DFT results

According to DFT-LDA, Ga4CO4 (I-4) has an electron effective mass m* of 0.25 mₑ.